Relaxed structures from a DFT study of interstitial Na at the threading edge (a-type) dislocation in GaN (P63mc)

They can include metastable forms and reference structures, such as a clean host or a free molecule. Learned potentials proposed many of the starting structures, and made any amorphous part.

The defect in the dipole's cell (Ga340N340Na, charge +1), relaxed in r2SCAN:
681
Lattice="27.1075 0 -0.0001 1.6682 27.6389 -0.0003 0 0 10.3674" pbc="T T T"
Ga 19.439 0.192 0.004
Ga 22.799 0.183 0.001
Ga 16.023 0.372 0.005
Ga 26.215 0.357 0
Ga 12.639 0.552 0
Ga 19.644 11.178 -0.001
Ga 21.188 13.91 0.002
Ga 24.238 13.94 -0.001
Ga 18.168 14.053 0.002
Ga 22.73 16.61 0.003
Ga 19.702 16.735 0.009
Ga 16.759 17.044 0.004
Ga 13.766 17.243 0
Ga 18.426 19.782 0.024
Ga 15.4 19.973 0.008
Ga 12.322 20.109 0
Ga 17.271 22.647 0.012
Ga 14.058 22.808 0.002
Ga 22.789 25.031 0.019
Ga 19.242 25.287 0.017
Ga 26.289 25.257 0.002
Ga 15.877 25.431 0.004
Ga 12.546 25.583 -0.001
Ga 21.271 19.125 0.229
Ga 20.269 22.663 0.217
N 18.037 8.446 1.945
N 21.163 8.38 1.946
N 24.297 8.402 1.944
N 27.41 8.519 1.942
N 14.947 8.595 1.942
N 3.34 8.739 1.933
N 11.934 8.814 1.93
N 6.167 9.148 1.886
N 9.121 9.199 1.88
N 19.65 11.197 1.94
N 22.712 11.161 1.938
N 25.766 11.248 1.936
N 16.619 11.344 1.94
N 1.662 11.459 1.933
N 13.629 11.556 1.935
N 4.593 11.774 1.918
N 10.696 11.833 1.916
N 7.638 11.926 1.911
N 21.192 13.939 1.933
N 24.223 13.967 1.929
N 18.187 14.087 1.938
N 27.21 14.182 1.931
N 15.21 14.313 1.938
N 3.066 14.46 1.928
N 12.233 14.533 1.931
N 6.104 14.628 1.926
N 9.185 14.65 1.927
N 22.714 16.662 1.92
N 19.728 16.804 1.937
N 25.672 16.883 1.926
N 16.776 17.07 1.944
N 1.528 17.172 1.932
N 4.565 17.346 1.933
N 13.78 17.265 1.94
N 7.647 17.416 1.934
N 10.732 17.388 1.936
N 24.1 19.544 1.901
N 27.02 19.877 1.928
N 15.397 19.992 1.946
N 2.967 20.056 1.936
N 12.322 20.118 1.944
N 6.076 20.154 1.939
N 9.205 20.175 1.942
N 24.971 22.474 1.941
N 28.252 22.692 1.944
N 4.386 22.833 1.947
N 7.617 22.904 1.949
N 22.79 0.147 1.97
N 19.438 0.156 1.972
N 16.031 0.333 1.966
N 26.208 0.316 1.963
N 2.514 0.509 1.961
N 12.645 0.519 1.964
N 5.909 0.681 1.966
N 9.264 0.688 1.967
N 17.812 2.928 1.962
N 21.127 2.871 1.961
N 24.445 2.909 1.961
N 0.716 3.055 1.96
N 14.447 3.088 1.961
N 4.134 3.254 1.964
N 11.045 3.287 1.965
N 7.593 3.461 1.978
N 19.517 5.627 1.955
N 22.768 5.612 1.954
N 16.252 5.72 1.956
N 26.041 5.678 1.955
N 2.262 5.836 1.958
N 12.936 5.893 1.958
N 5.68 6.109 1.97
N 9.523 6.169 1.968
N 21.297 19.516 1.986
N 18.412 19.809 1.95
N 20.482 22.477 2.005
N 17.293 22.626 1.962
N 14.059 22.799 1.954
N 10.839 22.892 1.951
N 22.774 24.983 1.99
N 19.27 25.228 1.976
N 26.279 25.214 1.966
N 2.583 25.42 1.957
N 15.887 25.399 1.964
N 5.935 25.571 1.957
N 9.245 25.624 1.959
N 12.549 25.563 1.96
Ga 19.461 2.018 2.592
Ga 22.789 2.009 2.591
Ga 16.091 2.173 2.592
Ga 26.166 2.155 2.591
Ga 2.465 2.345 2.593
Ga 12.703 2.361 2.593
Ga 5.894 2.536 2.596
Ga 9.291 2.547 2.595
Ga 21.138 4.718 2.59
Ga 17.863 4.776 2.589
Ga 24.417 4.754 2.589
Ga 0.634 4.889 2.589
Ga 14.549 4.925 2.588
Ga 4.026 5.086 2.595
Ga 11.165 5.125 2.592
Ga 7.582 5.323 2.631
Ga 19.579 7.468 2.591
Ga 22.738 7.452 2.59
Ga 25.894 7.516 2.59
Ga 16.439 7.56 2.59
Ga 1.91 7.656 2.59
Ga 13.344 7.713 2.59
Ga 4.939 7.87 2.591
Ga 10.346 7.922 2.587
Ga 21.171 10.211 2.591
Ga 24.265 10.234 2.59
Ga 18.09 10.282 2.591
Ga 15.052 10.435 2.589
Ga 27.333 10.354 2.588
Ga 3.235 10.574 2.584
Ga 12.062 10.65 2.583
Ga 6.152 10.94 2.583
Ga 9.147 10.98 2.581
Ga 19.65 13.019 2.591
Ga 22.716 12.98 2.589
Ga 25.776 13.07 2.587
Ga 16.63 13.178 2.59
Ga 1.668 13.293 2.583
Ga 13.649 13.396 2.585
Ga 4.629 13.585 2.584
Ga 10.679 13.639 2.585
Ga 7.65 13.72 2.584
Ga 21.186 15.744 2.589
Ga 24.251 15.771 2.586
Ga 18.176 15.912 2.591
Ga 27.24 16.007 2.582
Ga 15.213 16.152 2.589
Ga 3.097 16.284 2.584
Ga 6.124 16.442 2.586
Ga 12.221 16.355 2.588
Ga 9.182 16.464 2.587
Ga 22.698 18.45 2.597
Ga 19.771 18.635 2.608
Ga 25.666 18.692 2.58
Ga 16.84 18.91 2.595
Ga 1.5 19.004 2.584
Ga 13.82 19.096 2.591
Ga 4.55 19.172 2.585
Ga 7.646 19.241 2.586
Ga 10.748 19.213 2.588
Ga 18.869 21.602 2.594
Ga 26.733 21.687 2.578
Ga 15.62 21.817 2.583
Ga 2.815 21.879 2.58
Ga 12.42 21.948 2.586
Ga 6.022 21.982 2.583
Ga 9.223 22.005 2.586
Ga 20.944 24.222 2.614
Ga 24.613 24.289 2.597
Ga 17.521 24.459 2.584
Ga 28.051 24.512 2.586
Ga 14.173 24.633 2.588
Ga 4.299 24.663 2.585
Ga 7.601 24.739 2.587
Ga 10.88 24.728 2.588
Ga 22.777 26.885 2.594
Ga 19.356 27.06 2.592
Ga 26.211 27.056 2.591
Ga 15.961 27.239 2.591
Ga 2.521 27.251 2.59
Ga 5.912 27.412 2.589
Ga 12.587 27.408 2.59
Ga 9.254 27.47 2.59
Ga 7.659 8.438 2.712
Ga 23.774 21.211 2.709
N 21.139 4.73 4.547
N 17.866 4.788 4.547
N 24.416 4.771 4.547
N 0.629 4.913 4.547
N 14.558 4.942 4.547
N 19.582 7.468 4.538
N 22.736 7.454 4.537
N 25.887 7.517 4.534
N 1.894 7.65 4.528
N 16.45 7.554 4.535
N 13.368 7.699 4.527
N 4.91 7.847 4.519
N 10.387 7.893 4.514
N 7.667 8.145 4.506
N 21.171 10.204 4.533
N 24.268 10.226 4.531
N 18.086 10.269 4.532
N 27.341 10.34 4.528
N 15.048 10.416 4.53
N 3.247 10.556 4.523
N 12.057 10.63 4.522
N 6.171 10.895 4.5
N 9.137 10.94 4.496
N 19.642 13.004 4.529
N 22.719 12.969 4.527
N 25.791 13.055 4.523
N 16.618 13.158 4.529
N 1.688 13.273 4.523
N 13.637 13.374 4.527
N 4.649 13.56 4.516
N 10.667 13.616 4.516
N 7.654 13.699 4.511
N 21.183 15.724 4.522
N 24.267 15.753 4.516
N 18.162 15.889 4.528
N 27.254 15.99 4.52
N 15.205 16.132 4.532
N 3.112 16.265 4.523
N 12.212 16.337 4.527
N 6.131 16.427 4.522
N 9.18 16.45 4.523
N 22.728 18.403 4.504
N 19.748 18.587 4.529
N 25.655 18.686 4.509
N 16.849 18.892 4.539
N 1.498 18.989 4.527
N 13.823 19.082 4.536
N 4.551 19.162 4.529
N 7.647 19.234 4.531
N 10.748 19.204 4.533
N 23.566 21.296 4.548
N 26.7 21.692 4.533
N 15.629 21.813 4.546
N 2.807 21.882 4.536
N 12.426 21.948 4.543
N 6.02 21.986 4.539
N 9.225 22.008 4.541
N 4.295 24.682 4.548
N 10.882 24.741 4.549
N 7.602 24.753 4.548
N 19.46 2.035 4.557
N 22.791 2.03 4.556
N 16.094 2.196 4.553
N 26.167 2.187 4.551
N 2.465 2.379 4.554
N 12.706 2.388 4.556
N 5.896 2.559 4.564
N 9.291 2.566 4.564
N 4.022 5.114 4.556
N 11.172 5.148 4.556
N 7.589 5.332 4.589
N 18.853 21.594 4.556
N 20.958 24.265 4.576
N 24.609 24.313 4.565
N 17.527 24.478 4.558
N 28.043 24.533 4.551
N 14.178 24.647 4.553
N 22.778 26.9 4.57
N 19.362 27.085 4.559
N 26.211 27.09 4.556
N 2.52 27.284 4.552
N 15.963 27.265 4.556
N 5.913 27.438 4.554
N 12.588 27.428 4.556
N 9.255 27.49 4.555
Ga 24.953 22.476 5.143
Ga 19.439 0.189 5.187
Ga 22.799 0.183 5.184
Ga 16.026 0.367 5.186
Ga 26.215 0.357 5.183
Ga 2.518 0.546 5.182
Ga 12.64 0.552 5.183
Ga 5.91 0.704 5.182
Ga 9.263 0.709 5.182
Ga 21.128 2.894 5.181
Ga 24.449 2.938 5.18
Ga 17.811 2.954 5.181
Ga 0.718 3.09 5.18
Ga 14.446 3.118 5.18
Ga 4.136 3.29 5.18
Ga 11.044 3.321 5.179
Ga 7.594 3.472 5.181
Ga 19.518 5.637 5.178
Ga 22.768 5.624 5.178
Ga 16.256 5.731 5.175
Ga 26.039 5.693 5.176
Ga 2.257 5.851 5.171
Ga 12.942 5.904 5.169
Ga 5.683 6.134 5.167
Ga 9.516 6.202 5.163
Ga 18.038 8.437 5.18
Ga 21.163 8.374 5.18
Ga 24.297 8.396 5.179
Ga 27.409 8.508 5.179
Ga 14.952 8.578 5.179
Ga 3.337 8.719 5.177
Ga 11.945 8.791 5.175
Ga 6.205 9.091 5.158
Ga 9.097 9.144 5.152
Ga 22.715 11.146 5.182
Ga 19.644 11.179 5.183
Ga 25.777 11.229 5.18
Ga 16.608 11.321 5.181
Ga 1.677 11.436 5.176
Ga 13.619 11.531 5.176
Ga 4.619 11.744 5.171
Ga 10.678 11.804 5.171
Ga 7.643 11.9 5.168
Ga 21.188 13.912 5.185
Ga 24.238 13.942 5.181
Ga 18.17 14.057 5.184
Ga 27.232 14.158 5.175
Ga 15.192 14.286 5.18
Ga 3.091 14.435 5.175
Ga 12.216 14.509 5.178
Ga 6.116 14.609 5.174
Ga 9.181 14.632 5.175
Ga 22.725 16.615 5.19
Ga 19.713 16.747 5.194
Ga 25.69 16.866 5.171
Ga 16.761 17.043 5.186
Ga 1.548 17.148 5.175
Ga 13.767 17.242 5.183
Ga 4.578 17.33 5.177
Ga 7.65 17.405 5.178
Ga 10.726 17.373 5.18
Ga 24.086 19.563 5.155
Ga 18.419 19.779 5.21
Ga 27.017 19.862 5.171
Ga 2.969 20.047 5.177
Ga 15.4 19.975 5.188
Ga 6.079 20.149 5.179
Ga 12.321 20.11 5.184
Ga 9.206 20.17 5.18
Ga 17.274 22.65 5.184
Ga 28.249 22.701 5.163
Ga 4.387 22.845 5.176
Ga 14.059 22.808 5.182
Ga 7.618 22.913 5.179
Ga 10.839 22.9 5.181
Ga 22.793 25.029 5.205
Ga 19.253 25.269 5.2
Ga 26.288 25.258 5.186
Ga 15.88 25.431 5.185
Ga 2.588 25.453 5.181
Ga 5.938 25.595 5.18
Ga 9.245 25.643 5.181
Ga 12.546 25.584 5.182
Ga 21.295 19.246 5.316
Ga 20.364 22.578 5.277
N 16.028 0.337 7.149
N 26.211 0.32 7.146
N 2.516 0.512 7.144
N 12.642 0.522 7.147
N 5.909 0.682 7.149
N 17.813 2.928 7.146
N 21.127 2.871 7.144
N 24.445 2.909 7.144
N 0.717 3.056 7.143
N 14.445 3.09 7.144
N 4.135 3.255 7.147
N 11.044 3.288 7.148
N 19.517 5.627 7.138
N 22.768 5.612 7.138
N 16.252 5.72 7.14
N 26.041 5.678 7.139
N 2.262 5.836 7.142
N 12.935 5.894 7.142
N 18.037 8.446 7.129
N 21.163 8.379 7.129
N 24.297 8.401 7.128
N 27.41 8.518 7.125
N 14.947 8.595 7.126
N 3.341 8.738 7.117
N 11.934 8.815 7.113
N 6.167 9.147 7.07
N 9.121 9.199 7.063
N 19.65 11.196 7.123
N 22.712 11.16 7.122
N 25.766 11.245 7.119
N 16.618 11.343 7.123
N 1.663 11.456 7.116
N 13.629 11.556 7.118
N 4.593 11.774 7.102
N 10.696 11.833 7.1
N 7.638 11.926 7.095
N 21.192 13.936 7.117
N 24.224 13.962 7.113
N 18.186 14.084 7.121
N 27.213 14.174 7.113
N 15.21 14.313 7.122
N 3.067 14.459 7.112
N 12.233 14.533 7.115
N 6.104 14.627 7.109
N 9.186 14.649 7.11
N 22.717 16.653 7.108
N 19.727 16.794 7.121
N 25.684 16.863 7.104
N 16.776 17.07 7.128
N 1.531 17.17 7.116
N 4.567 17.346 7.116
N 13.779 17.264 7.123
N 7.648 17.416 7.118
N 10.732 17.387 7.12
N 21.297 19.485 7.119
N 24.137 19.493 7.072
N 18.405 19.813 7.14
N 27.033 19.877 7.116
N 15.394 19.993 7.129
N 2.976 20.057 7.119
N 12.321 20.119 7.127
N 6.08 20.154 7.123
N 9.206 20.175 7.125
N 20.407 22.513 7.109
N 25.095 22.515 7.093
N 17.248 22.65 7.137
N 28.299 22.707 7.118
N 4.401 22.837 7.129
N 14.048 22.803 7.136
N 7.62 22.905 7.132
N 10.836 22.894 7.134
N 2.59 25.427 7.14
N 15.879 25.408 7.146
N 5.937 25.574 7.14
N 9.245 25.626 7.142
N 12.546 25.565 7.144
N 22.79 0.147 7.154
N 19.438 0.155 7.155
N 9.263 0.689 7.151
N 7.593 3.462 7.161
N 5.681 6.109 7.153
N 9.523 6.169 7.151
N 22.774 24.975 7.177
N 19.254 25.241 7.16
N 26.29 25.226 7.151
Ga 18.788 21.641 7.732
Ga 19.462 2.018 7.775
Ga 22.788 2.01 7.774
Ga 16.089 2.176 7.775
Ga 26.167 2.158 7.775
Ga 2.466 2.347 7.777
Ga 12.702 2.364 7.776
Ga 5.895 2.537 7.779
Ga 9.29 2.548 7.779
Ga 21.138 4.718 7.773
Ga 17.863 4.776 7.773
Ga 24.417 4.754 7.772
Ga 0.634 4.889 7.773
Ga 14.549 4.926 7.772
Ga 4.026 5.086 7.779
Ga 11.165 5.126 7.776
Ga 7.582 5.323 7.815
Ga 19.579 7.468 7.774
Ga 22.738 7.452 7.774
Ga 25.894 7.515 7.773
Ga 16.439 7.559 7.774
Ga 1.91 7.656 7.774
Ga 13.344 7.714 7.773
Ga 4.939 7.87 7.775
Ga 10.346 7.923 7.771
Ga 21.171 10.21 7.775
Ga 24.265 10.233 7.773
Ga 18.09 10.281 7.775
Ga 15.052 10.435 7.773
Ga 27.334 10.352 7.772
Ga 3.236 10.573 7.768
Ga 12.062 10.65 7.767
Ga 6.153 10.94 7.766
Ga 9.147 10.98 7.765
Ga 19.65 13.017 7.775
Ga 22.716 12.977 7.773
Ga 25.777 13.067 7.77
Ga 16.63 13.177 7.773
Ga 1.671 13.288 7.767
Ga 13.649 13.396 7.769
Ga 4.63 13.584 7.768
Ga 10.68 13.639 7.769
Ga 7.651 13.72 7.768
Ga 21.187 15.738 7.775
Ga 24.256 15.763 7.769
Ga 18.173 15.907 7.772
Ga 27.249 15.995 7.767
Ga 15.213 16.152 7.773
Ga 3.101 16.282 7.768
Ga 6.125 16.441 7.769
Ga 12.221 16.355 7.772
Ga 9.183 16.463 7.77
Ga 22.703 18.439 7.761
Ga 19.768 18.618 7.762
Ga 25.701 18.654 7.768
Ga 16.834 18.909 7.782
Ga 1.514 19 7.768
Ga 13.817 19.095 7.774
Ga 4.556 19.17 7.769
Ga 7.648 19.24 7.77
Ga 10.747 19.213 7.772
Ga 26.822 21.702 7.769
Ga 15.597 21.818 7.769
Ga 2.841 21.881 7.766
Ga 12.414 21.949 7.77
Ga 6.03 21.983 7.768
Ga 9.224 22.005 7.77
Ga 20.904 24.242 7.764
Ga 24.631 24.296 7.783
Ga 17.505 24.475 7.769
Ga 28.061 24.522 7.769
Ga 14.168 24.636 7.771
Ga 4.303 24.666 7.769
Ga 7.603 24.74 7.77
Ga 10.878 24.73 7.771
Ga 22.777 26.882 7.777
Ga 19.352 27.071 7.774
Ga 26.214 27.063 7.775
Ga 15.957 27.245 7.774
Ga 2.524 27.256 7.774
Ga 5.914 27.414 7.773
Ga 12.586 27.409 7.774
Ga 9.254 27.471 7.774
Ga 7.659 8.438 7.895
Ga 24.095 21.165 7.86
Na 21.493 21.22 8.546
N 23.62 21.286 9.644
N 19.46 2.036 9.74
N 22.79 2.03 9.739
N 16.093 2.198 9.737
N 26.167 2.187 9.735
N 2.465 2.379 9.738
N 12.705 2.388 9.74
N 5.896 2.559 9.748
N 9.291 2.566 9.748
N 21.139 4.73 9.731
N 17.866 4.789 9.731
N 24.416 4.771 9.73
N 0.629 4.913 9.731
N 14.558 4.942 9.731
N 4.022 5.114 9.74
N 11.172 5.148 9.739
N 19.582 7.468 9.721
N 22.736 7.454 9.721
N 25.887 7.516 9.718
N 1.894 7.65 9.712
N 16.449 7.554 9.718
N 13.368 7.699 9.711
N 4.91 7.847 9.703
N 10.387 7.893 9.698
N 7.667 8.145 9.69
N 21.171 10.204 9.716
N 24.268 10.226 9.715
N 18.086 10.269 9.716
N 27.341 10.34 9.711
N 15.048 10.415 9.713
N 3.247 10.556 9.707
N 12.057 10.63 9.706
N 6.171 10.895 9.684
N 9.136 10.94 9.68
N 19.642 13.004 9.712
N 22.719 12.97 9.71
N 25.791 13.055 9.707
N 16.616 13.156 9.713
N 1.688 13.273 9.707
N 13.636 13.374 9.711
N 4.648 13.56 9.699
N 10.667 13.616 9.7
N 7.654 13.699 9.695
N 21.182 15.724 9.707
N 24.27 15.753 9.699
N 18.154 15.884 9.709
N 27.253 15.991 9.705
N 15.204 16.133 9.716
N 3.112 16.265 9.706
N 12.212 16.337 9.711
N 6.131 16.427 9.706
N 9.18 16.45 9.707
N 22.715 18.413 9.679
N 19.746 18.582 9.695
N 25.647 18.685 9.697
N 16.852 18.895 9.724
N 1.496 18.988 9.709
N 13.824 19.082 9.72
N 4.55 19.162 9.713
N 7.647 19.234 9.715
N 10.749 19.204 9.717
N 18.878 21.605 9.721
N 26.702 21.696 9.725
N 15.63 21.812 9.731
N 2.806 21.882 9.723
N 12.427 21.948 9.728
N 6.02 21.986 9.724
N 9.225 22.008 9.725
N 20.949 24.252 9.744
N 24.608 24.309 9.75
N 17.524 24.477 9.743
N 28.044 24.531 9.734
N 14.178 24.647 9.736
N 4.295 24.682 9.732
N 10.882 24.741 9.733
N 7.602 24.753 9.732
N 19.36 27.093 9.741
N 26.211 27.089 9.741
N 2.52 27.284 9.736
N 15.963 27.265 9.74
N 5.914 27.438 9.738
N 12.588 27.428 9.74
N 9.255 27.49 9.739
N 7.589 5.332 9.772
N 22.776 26.9 9.753
Ga 9.516 6.202 10.347
Ga 6.205 9.091 10.341
Ga 9.097 9.144 10.336
Ga 2.518 0.546 10.366
Ga 5.91 0.704 10.366
Ga 9.263 0.709 10.366
Ga 21.128 2.894 10.365
Ga 24.449 2.938 10.364
Ga 17.811 2.955 10.365
Ga 0.718 3.09 10.364
Ga 14.445 3.119 10.364
Ga 4.136 3.29 10.364
Ga 11.043 3.321 10.363
Ga 7.594 3.472 10.365
Ga 19.519 5.637 10.362
Ga 22.768 5.624 10.362
Ga 16.256 5.731 10.359
Ga 26.039 5.693 10.359
Ga 2.257 5.851 10.355
Ga 12.941 5.904 10.352
Ga 5.683 6.134 10.351
Ga 18.038 8.437 10.364
Ga 21.163 8.374 10.364
Ga 24.297 8.396 10.363
Ga 27.409 8.508 10.363
Ga 14.952 8.578 10.363
Ga 3.337 8.719 10.361
Ga 11.945 8.791 10.359
Ga 22.715 11.145 10.366
Ga 25.777 11.229 10.364
Ga 16.608 11.32 10.365
Ga 1.677 11.436 10.36
Ga 13.619 11.531 10.36
Ga 4.619 11.744 10.354
Ga 10.678 11.804 10.354
Ga 7.642 11.9 10.352
Ga 27.232 14.158 10.361
Ga 15.191 14.286 10.364
Ga 3.091 14.435 10.359
Ga 12.215 14.509 10.362
Ga 6.116 14.609 10.358
Ga 9.181 14.632 10.359
Ga 25.691 16.866 10.362
Ga 1.548 17.148 10.36
Ga 4.578 17.33 10.361
Ga 7.65 17.404 10.362
Ga 10.725 17.373 10.364
Ga 24.075 19.562 10.354
Ga 27.016 19.86 10.357
Ga 2.968 20.046 10.362
Ga 6.078 20.149 10.363
Ga 9.206 20.17 10.364
Ga 24.945 22.478 10.356
Ga 28.25 22.702 10.361
Ga 4.387 22.845 10.362
Ga 7.618 22.913 10.364
Ga 10.839 22.9 10.365
Ga 2.588 25.453 10.365
Ga 5.938 25.595 10.364
Ga 9.245 25.643 10.365
